Simulation summary

crystal	system	theory	remark	quadrupole coupling C_Q of ⁷¹Ga [MHz]
melt-quenched amorphous InGaZnO4 (quench rate 3 K/ps)	Ga atom (bonded to 4 O at 1.83 to 1.86 Å), pristine, quenched model 1	r²SCAN with semicore states	such values missed their lab check; a learned potential made the glass	-19.2